Simulation summary

At the ωB97M-V//ωB97X-D3(BJ) level, the gas-phase dissociative electron attachment e⁻ + WO2(OH)(OtBu) → WO(OH)(OtBu) + O⁻ (remark: not checked against measurements) shows a thermochemical threshold E$_{th}$(0 K) of 5.33 eV. At the ωB97M-V//ωB97X-D3(BJ) level, the gas-phase ion-pair formation e⁻ + Ru(dmbd)(CO)2 → Ru(CO)2⁻ + dmbd⁺ + e⁻ (dmbd: 2,3-dimethylbutadiene) (remark: not checked against measurements) shows a thermochemical threshold E$_{th}$(0 K) of 9.95 eV. According to B2GP-PLYP-D3(BJ)//ωB97X-D3(BJ), the gas-phase dissociative ionization e⁻ + SnCl3(OEt) → SnCl2(OEt) + Cl⁺ + 2 e⁻ (remark: not checked against measurements) has a thermochemical threshold E$_{th}$(0 K) of 16.42 eV. At the CCSD(T)//ωB97X-D3(BJ) level, the gas-phase dissociative electron attachment e⁻ + GaMe2(NH2) → GaMe(NH2) + CH3⁻ (remark: not checked against measurements) shows a thermochemical threshold E$_{th}$(0 K) of 3.26 eV. At the B2GP-PLYP-D3(BJ)//ωB97X-D3(BJ) level, electron-impact cracking of SiH(SiH$_{3}$)$_{2}$ gas to Si(SiH$_{3}$)$_{2}$⁺ + H + 2e⁻ (remark: not checked against measurements) shows a thermochemical threshold E$_{th}$(0 K) of 10.79 eV. At the r2SCAN-D4//ωB97X-D3(BJ) level, the gas-phase ion-pair formation e⁻ + Ni(CO)2(CNMe) → Ni(CO)2⁺ + CNMe⁻ (as loosely held pieces) + e⁻ (CNMe: methyl isocyanide) (remark: not checked against measurements; the double hybrid and the other functionals disagree) shows a thermochemical threshold E$_{th}$(0 K) of 10.25 eV. According to PBE0-D3(BJ)//ωB97X-D3(BJ), the gas-phase reaction e + OCH$_{2}$CF$_{3}$ → CF$_{3}$CHO + H⁺ + 2e (parent molecule: 2,2,2-trifluoroethoxyl radical) (remark: not checked against measurements) has a thermochemical threshold E$_{th}$(0 K) of 14.79 eV. According to B2GP-PLYP-D3(BJ)//ωB97X-D3(BJ), SiH(SiH$_{3}$)$_{2}$⁻ formation by electron attachment to gas-phase Si$_{3}$H$_{8}$ with loss of a neutral hydrogen atom (remark: not checked against measurements) has a thermochemical threshold E$_{th}$(0 K) of 1.53 eV.